Ra2YV3O8 in Cmmm, #65 by r2SCAN+U shifted to the HSE06 gap => refractive index for 589 nm light polarised parallel to the a-axis 2.30, n (E ∥ b, λ = 589 nm) 2.29, refractive index nc at 589 nm 2.34
CsRbTiTe3 in C2/m, #12 by r2SCAN+rVV10 shifted to the HSE06 gap => n (E ∥ b, λ = 589 nm) 2.19, refractive index at 589 nm for light polarized at 20° to a 2.75, index of refraction at 589 nm for light polarized 54° from the c-axis 3.25